DFT results

[r2SCAN+rVV10] CaSrOI2 (C2/m): magnetic moment = 0.00 μB per atom
[DFT-r2SCAN] Sr2TaO3(BO3) (P21): magnetic moment = 0.00 μB per atom
[DFT-PBE] beryllium phosphorus nitride (Fd-3m): magnetic moment = 0.00 μB per atom
[DFT-r2SCAN] lanthanum gadolinium arsenide (La2GdAs2) (R-3m): magnetic moment = 0.08 μB per atom
[r2SCANh] sodium gallium telluride (NaGaTe2) (I4/mcm): magnetic moment = 0.00 μB per atom
[r2SCAN+rVV10] rhombohedral perovskite lanthanum gallium oxide: magnetic moment = 0.00 μB per atom
[DFT-r2SCAN] LaMn2Au4 (I4/mmm): magnetic moment = 0.00 μB per atom
[r2SCAN+U] titanium vanadium fluoride (TiVF6) (P2_1/c): magnetic moment = 0.38 μB per atom
[DFT-r2SCAN] MgMn2Ge2 (I4/mmm): magnetic moment = 0.00 μB per atom
[DFT-r2SCAN] Mn4FeAl3 (I4/mmm): magnetic moment = 1.71 μB per atom
[DFT-HSE06] copper manganese gallium telluride (Cu2MnGaTe4) (I-42m): magnetic moment = 0.50 μB per atom
[DFT-PBE] SrP2O3N2 (Pmn2_1): magnetic moment = 0.00 μB per atom